Within rev-vdW-DF2, solid W(C9H12)(CO)3 (C9H12 has SMILES [CH2-]CCC[c-]1cccc1) (molecular crystal, space group P21/c, Z = 4 in the primitive cell) is found to have a mean bond length ⟨d(W–C)⟩ of 2.234 angstrom, a shortest intermolecular H···H distance of 2.14 angstrom, a shortest intermolecular oxygen–hydrogen contact distance of 2.45 angstrom, a shortest intermolecular carbon–hydrogen contact distance of 2.77 angstrom and a shortest intermolecular tungsten–oxygen contact distance of 4.33 angstrom.
Within rev-vdW-DF2, solid W(C6H6)2 (molecular crystal, space group Pa-3, 4 formula units per primitive cell, hypothetical packing copied from the Cr analogue) (remark: the crystal wasn't fully relaxed) is found to have a mean bond length ⟨d(W–C)⟩ of 2.283 angstrom, a shortest intermolecular carbon–hydrogen contact distance of 2.79 angstrom, a shortest intermolecular H···H distance of 2.30 angstrom and a shortest intermolecular C···C distance of 3.75 angstrom.
solid W(C20H30Si)H2 (C20H30Si has SMILES Cc1c(C)c(C)[c-]([Si](C)(C)[c-]2c(C)c(C)c(C)c2C)c1C) (molecular crystal, space group P-1, 4 formula units per primitive cell) was studied in rev-vdW-DF2, where its mean bond length ⟨d(W–C)⟩ equals 2.295 angstrom, its shortest intermolecular H···H distance equals 2.04 angstrom, its shortest intermolecular carbon–hydrogen contact distance equals 2.61 angstrom and its shortest intermolecular C···C distance equals 3.55 angstrom.
solid W(C3H6N2)(CO)5 (C3H6N2 has SMILES [C-]1=[NH+]CCN1) (molecular crystal, space group P-1, 2 formula units per primitive cell) was studied in rev-vdW-DF2, where its mean bond length ⟨d(W–C)⟩ equals 2.069 angstrom, its shortest intermolecular oxygen–hydrogen contact distance equals 2.08 angstrom, its shortest intermolecular oxygen–nitrogen contact distance equals 3.05 angstrom, its shortest intermolecular oxygen–carbon contact distance equals 3.19 angstrom and its shortest intermolecular tungsten–oxygen contact distance equals 4.12 angstrom.